Calculations on monoclinic Cd2Ti3O8 (space group #12) with DFT-r2SCAN yield a ΔH_f of -2.73 eV per atom. Calculations on a substitutional cobalt impurity at the germanium site (Co_Ge) in hexagonal Bi2Ge3O9 (space group #176) with the study of a defect (r2SCAN, against HSE06's band edges) yield a defect formation energy (DFE) with E_F at the center of the band gap, under defect-favoring growth conditions of 1.00 eV and a ΔH_f of the defect at E_F = E_VBM + E_g/2 on its energetically preferred site, in its most favorable growth limit of 1.00 eV. With DFT-PBEsol, we obtain for hexagonal AlHf3N2 (space group #194) a cell volume per atom of 14.0 Å3/atom. Calculations on ZrTeSe (space group P3m1) with DFT-HSE06 (remark: without spin-orbit coupling) yield a computed E_g of 0.17 eV. With DFT-HSE06, we obtain for ZnAs2O4 (space group P21/c) a computed E_g of 4.86 eV. With DFT-r2SCAN, we obtain for trigonal PbIr2O6 (space group #162) a bulk modulus K of 95 GPa. With DFT-r2SCAN, we obtain for the (131) surface plane of orthorhombic ZrSn2 (space group #70) a work function Φ of 4.16 eV. Calculations on monoclinic Sr3IrO6 (space group #14) with DFT-r2SCAN yield a cell volume per atom of 14.7 Å3/atom. With r2SCAN+rVV10, we obtain for the (001) surface of FeIn3 (space group P42/mnm) a surface energy γ of 1.00 J/m2. With RPBE, we obtain for the (001) surface of Cu2CdGeTe4 (space group I-42m) (remark: relaxed again to a volume 9% larger than its try's) a *COOH adsorption energy ΔE from RPBE of 0.56 eV, a *HCOO adsorption energy ΔE from RPBE of 0.17 eV and a DFT-RPBE adsorption energy of COOH relative to that of HCOO of 0.392 eV. With DFT-r2SCAN, we obtain for orthorhombic ScMoGe (space group #62) a bulk modulus K of 143 GPa. Calculations on TbFe2Al (space group P-3m1) with DFT-r2SCAN yield a ΔH_f of -0.18 eV per atom. Calculations on Ba3Pd2Bi3 (space group Cmcm) with r2SCAN+rVV10 yield a cell volume per atom of 31.4 Å3/atom. With DFT-r2SCAN, we obtain for trigonal Sc3CuGa2 (space group #164) a cell volume per atom of 18.1 Å3/atom. Calculations on rhombohedral Zn3InGaO6 (space group #160) with DD-r2SCANH with spin-orbit coupling yield an E_g^dir − E_g (DD-r2SCANH) of 0.00 eV. Calculations on BaY4Si5O17 (space group P21/m) with DFT-r2SCAN yield a shear modulus of 53 GPa and a Young's modulus of elasticity of 139 GPa. With DFT-r2SCAN, we obtain for the (0001) surface plane of rhombohedral Pd3HgPbSe2 (space group #166) a work function Φ of 4.34 eV. With B3LYP, we obtain for triclinic Ba8Sr7Bi8In8TiO48 (space group #1) a ΔH_f of -2.00 eV per atom. Calculations on orthorhombic CuTaS3 (space group #62) with the study of doping limits (r2SCAN+rVV10, against HSE06's band edges) yield a p-type pinning level E_pin − E_VBM of -0.19 eV and an n-type Fermi-level limit below E_C of -0.82 eV. Calculations on Cu2ZnIn2S5 (space group C2221) with DFT-r2SCAN yield a computed minimum direct band gap of 0.63 eV. With r2SCAN+rVV10, we obtain for the (100) surface plane of Aurivillius-phase SrBi2Ta2O9 (space group #36) a semi-local DFT electron affinity (EA) of 5.06 eV and a semi-local DFT ionization potential (IP) of 7.97 eV. In experiments on SrBi2Ta2O9 (Cmc21), the electron affinity is 3.4 eV (film, XPS). Calculations on Ta5Re (space group P4/mmm) with r2SCAN+rVV10 yield a magnetic moment per atom of 0.00 μ_B/atom. Calculations on orthorhombic NbNi4 (space group #74) with DFT-r2SCAN yield a magnetic moment per atom of 0.00 μ_B/atom. With r2SCAN+rVV10, we obtain for SiSe2 (space group P21/c) a magnetic moment per atom of 0.00 μ_B/atom.